Simulation summary

Formula & Space group & Case & Method & Remark & Apparent carrier density from the size of the mean Hall coefficient at 295 K [×10²² cm⁻³] & Hall mobility at 295 K per nm of mean free path [cm²/(V s)] \\
\hline
Hf$_{5}$NiSn$_{3}$ & P6$_{3}$/mcm, #193 & r2SCAN structure & LAK + Boltzmann transport with a constant mean free path & the same calculation in r2SCAN missed its lab check; so anisotropic that a polycrystal's value can lie far from the mean & 9.15 & 0.405 \\
Cs$_{7}$O & P-6m2, #187 & r2SCAN structure & r²SCAN + spin-orbit coupling + Boltzmann transport with a constant mean free path & the same calculation in r2SCAN missed its lab check & 0.531 & 1.72 \\
Na5Sn2 & R-3m & r2SCAN structure & PBEsol + Boltzmann transport with a constant mean free path & the same calculation in r2SCAN missed its lab check & 0.892 & 1.95 \\
RhGe4 & P3121 & r2SCAN structure & LAK + Boltzmann transport with a constant mean free path & the same calculation in r2SCAN missed its lab check; so anisotropic that a polycrystal's value can lie far from the mean & 0.495 & 3.49 \\
BaPdSi$_{3}$ & I4mm, #107 & r2SCAN structure & HSE06 + Boltzmann transport with a constant mean free path & the same calculation in r2SCAN missed its lab check & 16.3 & 0.249 \\
Li$_{2}$ZnSi & P6$_{3}$/mmc, #194 & r2SCAN structure & r²SCAN + Boltzmann transport with a constant mean free path & this method missed its lab check; the bands' parts of the mean Hall coefficient nearly cancel, so unequal scattering could change even its sign; so anisotropic that a polycrystal's value can lie far from the mean & 0.948 & 1.50 \\
CaPd$_{2}$As$_{2}$ & I4/mmm, #139 & r2SCAN structure & PBEsol + Boltzmann transport with a constant mean free path & the same calculation in r2SCAN missed its lab check & 14.1 & 0.313 \\
CaNi2Si & P63/mmc & r2SCAN structure & HSE06 + Boltzmann transport with a constant mean free path & the same calculation in r2SCAN missed its lab check; so anisotropic that a polycrystal's value can lie far from the mean & 4.53 & 1.33 \\
NbOsTe$_{4}$ & Pmn2$_{1}$, #31 & r2SCAN structure, axes a < b < c & PBEsol + Boltzmann transport with a constant mean free path & the same calculation in r2SCAN missed its lab check; without dispersion, so weakly bound layers or chains may lie too far apart; so anisotropic that a polycrystal's value can lie far from the mean & 0.344 & 3.10 \\
Heusler LiRhGa$_{2}$ & - & r2SCAN structure & PBEsol + Boltzmann transport with a constant mean free path & the same calculation in r2SCAN missed its lab check & 15.4 & 0.508 \\
La7Ni3 & P63mc & r2SCAN structure & PBEsol + Boltzmann transport with a constant mean free path & the same calculation in r2SCAN missed its lab check & 1.76 & 1.20 \\
LiPtIn$_{2}$ & Fm-3m, #225 & r2SCAN structure & r²SCAN + Boltzmann transport with a constant mean free path & this method missed its lab check & 2.58 & 2.04 \\
perovskite-type ScRh$_{3}$B & - & r2SCAN structure & LAK + Boltzmann transport with a constant mean free path & the same calculation in r2SCAN missed its lab check & 5.38 & 0.922 \\
ThCr2Si2-type YIr$_{2}$Si$_{2}$ & - & r2SCAN structure & r²SCAN + Boltzmann transport with a constant mean free path & this method missed its lab check & 1.70 & 2.17 \\
tetragonal Mg2Ir5ZnB2 & P4/mbm & r2SCAN structure & r²SCAN + Boltzmann transport with a constant mean free path & this method missed its lab check; so anisotropic that a polycrystal's value can lie far from the mean & 5.93 & 0.840 \\
SrHgSn & P6$_{3}$mc, #186 & r2SCAN structure & LAK + Boltzmann transport with a constant mean free path & the same calculation in r2SCAN missed its lab check; its Fermi surface is small, so slight doping could change this greatly & 0.0863 & 4.01 \\
Zr5Sb3P & P63/mcm & r2SCAN structure & PBEsol + Boltzmann transport with a constant mean free path & the same calculation in r2SCAN missed its lab check & 0.950 & 3.44 \\
SrAl$_{2}$Ge$_{2}$ & P-3m1, #164 & r2SCAN structure & PBEsol + Boltzmann transport with a constant mean free path & the same calculation in r2SCAN missed its lab check; it has a gap, or nearly one, in some functional, so may be no metal; the mean Hall coefficient's sign depends on the scattering that is assumed; so anisotropic that a polycrystal's value can lie far from the mean & 0.468 & 1.65 \\
Li$_{2}$AuSn$_{2}$ & I4$_{1}$/amd, #141 & r2SCAN structure & LAK + Boltzmann transport with a constant mean free path & the same calculation in r2SCAN missed its lab check & 1.02 & 3.22 \\
LaIrSi-type BaPtAs & - & r2SCAN structure & PBEsol + Boltzmann transport with a constant mean free path & the same calculation in r2SCAN missed its lab check; without dispersion, so weakly bound layers or chains may lie too far apart; the mean Hall coefficient's sign depends on the scattering that is assumed & 0.216 & 4.32 \\
MgAlSi & Pnma, #62 & r2SCAN structure, axes b < a < c & PBEsol + Boltzmann transport with a constant mean free path & the same calculation in r2SCAN missed its lab check; so anisotropic that a polycrystal's value can lie far from the mean & 4.84 & 0.922 \\
ScRhGe & P-62m, #189 & r2SCAN structure & PBEsol + Boltzmann transport with a constant mean free path & the same calculation in r2SCAN missed its lab check; the mean Hall coefficient's sign depends on the scattering that is assumed; so anisotropic that a polycrystal's value can lie far from the mean & 0.560 & 6.67 \\
Hf$_{2}$Ni$_{2}$Sn & P4/mbm, #127 & r2SCAN structure & HSE06 + Boltzmann transport with a constant mean free path & the same calculation in r2SCAN missed its lab check; so anisotropic that a polycrystal's value can lie far from the mean & 0.793 & 4.38 \\
LaPdTl & P-62m, #189 & r2SCAN structure & LAK + Boltzmann transport with a constant mean free path & the same calculation in r2SCAN missed its lab check; so anisotropic that a polycrystal's value can lie far from the mean & 1.31 & 2.48 \\